DFT results

With DFT-r2SCAN, we obtain for the (101) S1 Ta2 surface [Pbcm] (terminated by S (out of TaS2) over Ta, Ta, a half-occupied layer of Ta2S2, Ta, TaS2, Ta, Ta, TaS (out of TaS2) and Ta) a mean of the two principal surface stresses (tension positive) of 0.9 N/m.
With r2SCAN+rVV10, we obtain for the (11-1) Ba5 Cr1 N5 surface [C2/m] (terminated by N over 2 Ba) a WF of 2.5 eV.
Calculations on the P vacancy (V(P)) in ordered ZnSiAs0.5P1.5 [C2] (2b position, fractional coordinates 0, 0.74, 0.5, optimal growth conditions for forming the defect) with r2SCAN with HSE06 band edges yield a defect formation energy with E_F halfway between the VBM and CBM of 2.47 eV.
Calculations on Al4B6O15 [R3] with DFT-r2SCAN yield an energy above the convex hull of 0.0 meV per atom, a crystal binding energy relative to isolated atoms of 6.65 eV per atom and a ρ of 2.80 g/cc.
Calculations on a Si-on-Sb substitution (Si(Sb)) in Ba1 Nb1 O6 Sb1 [P-31c] with DFT-HSE06 yield a (0/+) CTL above the VBM of 1.35 eV, a donor ionization energy (0/+) of 2.85 eV, an acceptor ionization energy (-/0) of 1.44 eV and a (-/0) CTL below the CBM of 2.76 eV.
With RPA+ on HSE06's orbitals, we obtain for Hf diffusing interstitially in C1 Si1 (3C, 4+ charge state) (remark: r2SCAN's value in the smaller cell, where this and the later corrections are taken, differs from the larger cell's by 0.23 eV; HSE06's own value at that k-point differs by 0.38 eV from that with the cell's usual sampling, so the defect's levels disperse or its state differs; this method missed its lab check) a barrier to long-range migration in 3D of 2.36 eV.
With DFT-r2SCAN, we obtain for the (01-12) C18 La11 Mn3 surface [R-3] (terminated by LaC (out of La2C3) over LaC, C, LaC2 (out of La2C3) and C, from the bulk band edges) an E_vac − E_VBM of 2.7 eV.
Calculations on the (111) cubic Laves phase LaAl2 surface [Fd-3m] (terminated by Al over La and, on the other side, terminated by La over 3 Al) with DFT-r2SCAN yield an averaged surface energy E_surf of 1.24 J/m2 and a mean tensile surface stress τ (in-plane average) of 2.3 N/m.
Calculations on the (-112) Nb1 O7 Y3 surface [P-1] (terminated by O over O and O, from the bulk band edges) with DFT-HSE06 yield an E_vac − E_VBM of 7.4 eV.
With DFT-HSE06, we obtain for an Al-on-Si substitution (Al(Si)) in ordered CdSn0.5Si0.5P2 [I-4] a (-/+) CTL above the VBM of 0.31 eV and a (-/+) CTL below the CBM of 1.65 eV.
Calculations on C6H4CdN4S2 [P2_1/m] with DFT-HSE06 yield a calculated E_g (monolayer) of 3.49 eV.
With r2SCAN with HSE06 band edges, we obtain for Ce on Mg's site in wolframite-type MgWO4 [P2/c] (in the growth that favours it most) (remark: further charges may be stable) a defect formation energy with E_F halfway between the VBM and CBM of -0.43 eV.
With r2SCAN+rVV10, we obtain for Li1 Pb1 Rb1 Se2 [C2/m] an E_f of -1.1 eV per atom.
With r2SCAN with HSE06 band edges, we obtain for Al on Ti's site in Ba2TiSnO6 [Fm-3m] an unpaired electron number in the q = +1 state of 0.00, an unpaired electron number in the q = 0 state of 1 and an unpaired electron number in the q = -1 state of 0.00.
With r2SCAN with HSE06 band edges, we obtain for an interstitial Mn atom (Mn(i)) in beta-Si3N4 an unpaired electron number in the q = +2 state of 5, an unpaired electron number in the q = +1 state of 4, an unpaired electron number in the q = 0 state of 3 and an unpaired electron number in the q = -3 state of 2.
With DFT-HSE06, we obtain for the (01-2) surface of C12H12Br2N2Zn [P-1] (ending in Br over H, from the bulk band edges) an electron affinity (EA) of 2.5 eV.